Calculations on initially bare tetragonal SrTiO3(001), SrO-ended, after adsorbing 14.9 HCl per nm² (1.21 nm² cell) with r²SCAN+rVV10 (remark: a lower structure may exist; a rebuilt layer, which a real surface needn't reach; from a provisional projection) yield an avg. Cl-Sr ICOHP (added Cl bonded to 3 Sr, ≥1 of them over 0.6 Å above it) of -0.76 eV and an average ICOBI(Cl–Sr) (added Cl bound to 3 Sr, one or more of which sit over 0.6 Å above it) of 0.10.